Simulation summary

With r²SCAN+D3(BJ), we obtain for Ba1 In4 Si3 in P4/mmm a DOS near E_F (about ±0.2 eV) of 0.421 states/eV per atom.

Calculations on Pt3NiSi4 in Pm with RPBE yield a DOS near E_F (about ±0.2 eV) of 0.279 states/eV per atom.